First-principles data

optB88-vdW//rev-vdW-DF2 predicts that atomic oxygen adsorbed on molybdenum (111) (remark: the same calculation in rev-vdW-DF2 missed its lab check) has a formation energy (reference species: H2O(g), H2(g)) of -1.39 eV. HSE06 hybrid DFT gives an interstitial molybdenum atom in m-HfO2 (charge +2, spin 1, about Ci symmetry, nucleus: Mo with 6 O at 2.05 to 2.37 Å and 2 Hf at 2.56 Å, part of the defect and with the most spin) (remark: transition-metal guests' couplings missed their lab check; the ground state is unsure; the orbital term is left out, and may be large) a smallest-magnitude principal value of the ⁹⁵Mo hyperfine tensor of 43.6 MHz, a principal value of A(⁹⁵Mo) second largest in magnitude of 62.8 MHz, a ⁹⁵Mo principal hyperfine coupling constant of largest magnitude of 90.8 MHz and a core-polarisation component of the molybdenum-95 isotropic hyperfine interaction of 15.1 MHz. rev-vdW-DF2 gives Al(C2H5)Br2_ads → Al(C2H5)Br_ads + Br_ads on aluminum-terminated Al3Ta(110) (remark: this method puts whole depositions too far uphill) a reaction energy for separately adsorbed reactants and products of 0.37 eV. r2SCAN meta-GGA gives the extrinsic stacking fault (ESF) on (111) in Ir [Fm-3m] (remark: rough) a normal displacement across the fault (positive for expansion) of 0.01 angstrom. rev-vdW-DF2 predicts that the reaction Al(N(CH3)2)2(Cp)* → Al(N(CH3)2)2* + (Cp)* on Al-terminated RuAl(100) (remark: this method missed its lab check) has a transition-state energy relative to the adsorbed reactant of 0.41 eV and an apparent activation energy relative to the gas-phase reactant of -2.75 eV. ωB97M-V//ωB97X-D3(BJ) predicts that gaseous SnH2(OMe2) (name: (dimethyl ether)dihydridotin) (remark: not checked against measurements) has a vertical ionisation energy (VIE) of 7.87 eV, an adiabatic ionization potential of 7.30 eV, an adiabatic electron affinity (optimised anion fragmented but still loosely held together) of 0.71 eV and an anion vertical detachment energy (anion consists of loosely bound fragments) of 1.34 eV. LAK on r2SCAN geometries predicts that InP (F-43m) at 6.25% Cd occupancy of the In site (1.2×10²¹ Cd atoms per cm³) (periodic array of neutral dopants, at the undoped r2SCAN+rVV10 lattice, no spin-orbit coupling) (remark: not checked against measurements) has a distance of E_F below the VB edge (undoped host, equal number of holes, jellium countercharge) of 0.256 eV. LAK on r2SCAN geometries gives an O atom (bonded to 3 In and 1 Zn; 3.47 Å from the defect) at an O vacancy (charge 0; the missing O was bonded to 2 In and 2 Zn; nearest metals In at 1.7 Å, Zn at 1.8 Å, In at 2.4 Å, Ga at 3.0 Å and Zn at 3.5 Å) in InGaZnO4 in the amorphous state (remark: such values missed their lab check; a learned potential made the glass; includes a lasting rearrangement of the glass) a ¹⁷O quadrupole coupling C_Q (eQV_zz/h) of 1.49 MHz. r2SCAN+rVV10 predicts that the reaction O-AlEt2* + H2O + H2O → O-AlEt(OH)* + C2H6 + H2O (co-reactant's ligand exchange; following O-H* + AlEt3 → O-AlEt2* + C2H6; the grafted Al is bonded to one O and one OH of the surface) on alpha-cristobalite SiO2 (101) surface, single silanol coverage 4.9 /nm² (1.63 nm² cell) has a Bader charge of reacting Al (TS) of 2.48 e and a Bader charge of reacting C (TS) of -0.69 e. r2SCAN meta-GGA gives an O vacancy–Cl complex near the amorphous Al2O3/bixbyite In2O3(001) interface (0.0 Å into the bixbyite In2O3 from interface 1) (remark: one site in one model; includes a wider rearrangement of the stack; not checked against measurements) a binding energy of Cl relative to a free Cl atom (positive if bound), charge state +1 before and after binding of 5.07 eV, a Cl binding energy (relative to the isolated atom, positive means bound) with the electron chemical potential at the VBM of In2O3 (bixbyite) of 3.32 eV, a Cl binding energy E_b (free-atom reference, positive if bound, E_F at bixbyite In2O3 midgap) of 4.15 eV and a binding energy relative to an isolated Cl atom with the Fermi level at the conduction band minimum of bixbyite In2O3 (positive = bound) of 4.61 eV. HSE06 on r2SCAN geometries predicts that a Ga atom (neighbours O at 1.86, 1.87 and 1.87 Å; nearest metal Ga at 2.80 Å; 1.91 Å from the defect) with the most spin in its sphere at an O vacancy (charge +1; the missing O was bonded to 1 In and 2 Ga; nearest metals Ga at 1.9 Å, Ga at 2.0 Å, In at 2.5 Å, In at 2.9 Å and Ga at 3.2 Å) in amorphous In-Ga mixed oxide with a molar In-to-Ga ratio of 1:1 (remark: a learned potential made the glass; it may ionize in a larger cell; this form is never the stable one in HSE06) has a spin-up minus spin-down s-electron count in the atomic PAW sphere of 0.072 electrons, a p-orbital spin population in the atom's PAW sphere of 0.085 electrons and a l = 2 spin population in the atom's PAW augmentation sphere of 0.017 electrons. DD-PBE0 predicts that one added water molecule (whole or as two hydroxyls) in amorphous In-Ga oxide (In:Ga = 1:2) (at a site beside a void where it rests at charge 0 as two hydroxyls, with O bonded to Ga at 1.84 Å, Ga at 1.94 Å, and O bonded to Ga at 1.93 Å, Ga at 2.01 Å) (remark: a learned potential made the glass; not checked against measurements, and a related check on crystals missed; one site in one model) has an energy of the hydroxyl pair with respect to the undissociated molecule of -0.90 eV. r2SCAN+rVV10 predicts that dichlorobis(cyclopentadienyl)hafnium adsorbed on amorphous MoO3, OH coverage 4.1 nm⁻² (native MoOx model) (1.46 nm² cell) (remark: one patch of a glass that a learned potential made) has a d(Hf_ads–O_surf), shortest of 2.27 angstrom, a d(Cl_ads–H_surf), shortest of 2.05 angstrom, a maximum relative elongation of the molecule's Hf–Cl bonds on adsorption of 10 % and a Bader charge of the adsorbate of 0.20 e. r2SCAN+rVV10//rev-vdW-DF2 gives *Ti(CH3) → *Ti(CH2) + *H on C54-TiSi2(111) (Si-terminated) (remark: this method puts whole depositions too far uphill) a reaction energy for separately adsorbed reactants and products of 0.22 eV. ωB97X-D3(BJ) predicts that gaseous Zn(allyl)2⁺ (doublet, cation of: bis(allyl)zinc) has a Hirshfeld charge on Zn of 0.59 e, a Hirshfeld charge on each allyl ligand of 0.20 e, a net Hirshfeld spin population at the Zn site of 0.02 and a Hirshfeld spin population on each allyl ligand of 0.49. r2SCAN meta-GGA predicts that the inclusion of four cubically stacked layers on (0001) in GaAs [P63mc] (both faces together) (remark: not checked against measurements) has a planar fault energy of -109 mJ/m² and an unrelaxed fault energy of -105 mJ/m².